First-principles data

When AsB7N3P3 (space group Imm2, #44) (+2.4% [001] uniaxial strain, lateral dimensions fixed) is calculated with r²SCAN, the ΔE vs. the undeformed cell is 7.271 meV atom⁻¹ and the σ (uniaxial, tension positive) is 10.68 GPa. We ran BEEF-vdW on NiS4Zr2 (space group Cm, #8) (uniaxially strained by -1.5% along [010]) and found that its ΔE vs. the undeformed cell is 2.013 meV atom⁻¹ and its σ (uniaxial, tension positive) is -2.095 GPa. We ran r²SCAN on orthorhombic tridymite (silicon(IV) oxide) (space group C222_1, #20) (under +1.8% shear between [001] and [100]) and found that its ΔE vs. the undeformed cell is 0.590 meV atom⁻¹ and its σ_shear is 0.493 GPa. We ran PET-OMat-S (machine-learned potential) on Co2Rh3Ru3 (space group Pmm2, #25) (under +4.5% shear between [010] and [001]) and found that its ΔE vs. the undeformed cell is 8.200 meV atom⁻¹ and its σ_shear is 4.416 GPa. When AuRh8 (space group I4/mmm, #139) (-3% equibiaxial strain in (001)) is calculated with GFN1-xTB (tight binding), the ΔE vs. the undeformed cell is 22.72 meV atom⁻¹ and the mean in-plane stress σ∥ (positive = tensile) is -9.015 GPa. We ran CHGNet 0.3.0 (machine-learned potential) on Bi5InTa3 (space group P6/mmm, #191) (-1% equibiaxial strain in (10-10)) and found that its ΔE vs. the undeformed cell is 0.749 meV atom⁻¹ and its mean in-plane stress σ∥ (positive = tensile) is -0.439 GPa. We ran MEAM (force field) on Mn3Fe3Co2Ni2 (space group P4mm) (-1.5% biaxial strain in the (001) plane) and found that its ΔE vs. the undeformed cell is 3.385 meV atom⁻¹ and its mean in-plane stress σ∥ (positive = tensile) is -3.226 GPa. When stannite copper cadmium tin sulphide (uniaxially strained by -0.5% along [100]) is calculated with r²SCAN, the ΔE vs. the undeformed cell is 0.079 meV atom⁻¹ and the σ (uniaxial, tension positive) is -0.212 GPa. We ran SevenNet-0+D3(BJ) (machine-learned potential) on sulfur(VI) oxide (space group P2_1/c, #14) (+2% [001] uniaxial strain, lateral dimensions fixed) and found that its ΔE vs. the undeformed cell is 0.365 meV atom⁻¹ and its σ (uniaxial, tension positive) is 0.473 GPa. When PdCu4 (space group P42/m) (+2.4% biaxial strain in the (001) plane, other dimensions held) is calculated with MEAM (force field), the ΔE vs. the undeformed cell is 13.25 meV atom⁻¹ and the mean in-plane stress σ∥ (positive = tensile) is 6.894 GPa. We ran PET-OMat-S (machine-learned potential) on manganese mononitride (space group I4/mmm, #139) (+1% equibiaxial strain in (100)) and found that its ΔE vs. the undeformed cell is 1.930 meV atom⁻¹ and its mean in-plane stress σ∥ (positive = tensile) is 2.789 GPa. We ran EAM (force field) on Al2Ti (space group Cmmm, #65) (+2.25% equibiaxial strain in (100)) and found that its ΔE vs. the undeformed cell is 2.180 meV atom⁻¹ and its mean in-plane stress σ∥ (positive = tensile) is 0.757 GPa.